First-principles data

| Crystal | Symmetry | Case | Theory | Result |
|---|---|---|---|---|
| ordered Ta0.25Nb0.75As0.25P0.75 | No. 8 | - | SCAN | computed band gap 0.00 eV |
| m-HfO2 | - | - | DFT-PBE | energy relative to the Pca21 structure -26.57 meV/atom |
| Sn2GeSe6 | - | 2D sheet, strained +3% along both in-plane axes | DFT-PBE | ionization potential 6.38 eV |
| Ga5AlN6 | No. 8 | +4.5% isotropic strain within the (100) plane | DFT-PBE | hole mass (harmonic mean over directions) 0.376 m_e; energy relative to the unstrained cell 49.72 meV/atom; mean in-plane stress, positive in tension 14.50 GPa |
| BiSbSTe2 | Cm | -0.8% biaxial strain in the (100) plane | PBE+D3(BJ) | energy relative to the unstrained cell 0.902 meV/atom; mean in-plane stress, positive in tension -0.608 GPa |
| TlF | - | 2D sheet | HSE06@PBE | electron affinity 2.08 eV |
| Ru2RhNiAl4 | No. 166 | uniaxially strained by -2% along [0001] | PW91 | density of states within about 0.2 eV of the Fermi level 0.192 states/eV per atom; energy relative to the unstrained cell 5.086 meV/atom; uniaxial stress, positive in tension -6.390 GPa |
| Ba2ScTaO6 | No. 123 | - | DFT-PBE | energy of formation -3.13 eV per atom |